Computed values

formula, space group, method, result
Mg3HgO4, Cmmm, r2SCAN meta-GGA, √⟨u²⟩ per Cartesian component for Mg at 0 K 0.052 Å; √⟨u²⟩ per Cartesian component for Hg at 0 K 0.031 Å; √⟨u²⟩ per Cartesian component for O at 0 K 0.058 Å
ScP5, "P2_1/m, monoclinic", r2SCAN meta-GGA, √⟨u²⟩ per Cartesian component for Sc at 0 K 0.046 Å; √⟨u²⟩ per Cartesian component for P at 0 K 0.048 Å
Zn2HgMgS4, "I-42m, tetragonal", r2SCAN meta-GGA, √⟨u²⟩ per Cartesian component for Mg at 0 K 0.059 Å; √⟨u²⟩ per Cartesian component for Hg at 0 K 0.043 Å; √⟨u²⟩ per Cartesian component for Zn at 0 K 0.049 Å; √⟨u²⟩ per Cartesian component for S at 0 K 0.051 Å
NiTa2O6, P321, r²SCAN+U, √⟨u²⟩ per Cartesian component for Ni at 0 K 0.038 Å; √⟨u²⟩ per Cartesian component for Ta at 0 K 0.027 Å; √⟨u²⟩ per Cartesian component for O at 0 K 0.052 Å
MnCuSbS4, "Imma, orthorhombic", r2SCAN meta-GGA, √⟨u²⟩ per Cartesian component for Cu at 0 K 0.051 Å; √⟨u²⟩ per Cartesian component for Mn at 0 K 0.048 Å; √⟨u²⟩ per Cartesian component for Sb at 0 K 0.038 Å; √⟨u²⟩ per Cartesian component for S at 0 K 0.053 Å
MgP2, Cmce, r2SCAN meta-GGA, √⟨u²⟩ per Cartesian component for Mg at 0 K 0.062 Å; √⟨u²⟩ per Cartesian component for P at 0 K 0.051 Å
half-Heusler MnNiSb, F-43m, r2SCAN meta-GGA, √⟨u²⟩ per Cartesian component for Mn at 0 K 0.044 Å; √⟨u²⟩ per Cartesian component for Ni at 0 K 0.041 Å; √⟨u²⟩ per Cartesian component for Sb at 0 K 0.034 Å
MoKSbO5, "P2_1/c, monoclinic", r2SCAN meta-GGA, √⟨u²⟩ per Cartesian component for K at 0 K 0.063 Å; √⟨u²⟩ per Cartesian component for Mo at 0 K 0.040 Å; √⟨u²⟩ per Cartesian component for Sb at 0 K 0.038 Å; √⟨u²⟩ per Cartesian component for O at 0 K 0.070 Å
BaCoSe2O6, "Pnma, orthorhombic", r²SCAN+U, √⟨u²⟩ per Cartesian component for Ba at 0 K 0.041 Å; √⟨u²⟩ per Cartesian component for Co at 0 K 0.042 Å; √⟨u²⟩ per Cartesian component for Se at 0 K 0.039 Å; √⟨u²⟩ per Cartesian component for O at 0 K 0.064 Å
SrSn2Cl6·5H2O, C2/c, r²SCAN+rVV10, √⟨u²⟩ per Cartesian component for Sr at 0 K 0.047 Å; √⟨u²⟩ per Cartesian component for Sn at 0 K 0.049 Å; √⟨u²⟩ per Cartesian component for O at 0 K 0.077 Å; √⟨u²⟩ per Cartesian component for H at 0 K 0.160 Å; √⟨u²⟩ per Cartesian component for Cl at 0 K 0.067 Å
YBiTe3, P21/m, r²SCAN+rVV10, √⟨u²⟩ per Cartesian component for Y at 0 K 0.044 Å; √⟨u²⟩ per Cartesian component for Bi at 0 K 0.040 Å; √⟨u²⟩ per Cartesian component for Te at 0 K 0.042 Å
stillwellite-type LaSiBO5, "P3_1, trigonal", r2SCAN meta-GGA, √⟨u²⟩ per Cartesian component for La at 0 K 0.033 Å; √⟨u²⟩ per Cartesian component for Si at 0 K 0.040 Å; √⟨u²⟩ per Cartesian component for B at 0 K 0.050 Å; √⟨u²⟩ per Cartesian component for O at 0 K 0.056 Å